Simulation summary

Crystal, Theory, Remark, Enthalpy of the doublet transition state relative to the separated reactants at 298 K [kJ mol⁻¹]
the gas-phase abstraction SiCl4 + GeH3 → SiCl3 + GeH3Cl, PBE0-D3(BJ)//ωB97X-D3(BJ), the same calculation in ωB97M-V missed its lab check on activation energies, 63.5